DFT results

Formula  Space group  System  Functional  Remark  Result
Ti<sub>2</sub>GaP  #63  keeping the Zr<sub>2</sub>GaP lattice  r²SCAN  without LO-TO splitting  highest zone-center phonon frequency 333 cm-1
Rb<sub>2</sub>SrO<sub>2</sub>  #164  -  mBEEF  -  formation energy -1.76 eV/atom
GaAl<sub>2</sub>NP<sub>2</sub>  #156  -  PET-OMAD-S (machine-learned potential)  -  bulk modulus 100 GPa
ZrPd<sub>3</sub>  #221  -  PBEsol  without LO-TO splitting  highest zone-center phonon frequency 205 cm-1
MgZn4S3Te2  Cm  -  SevenNet-0 (machine-learned potential)  -  formation energy -0.75 eV/atom
CaPbTe<sub>2</sub>  #166  -  r²SCAN  -  bulk modulus 41 GPa
CaWS4  I41/a  -  vdW-DF3-opt1  -  volume 23.4 Å³/atom
K<sub>3</sub>NaSiCN<sub>4</sub>  #8  -  r²SCAN  -  mean distance from K to its 5 nearest neighbours 2.862 Å; mean distance from Na to its 5 nearest neighbours 2.777 Å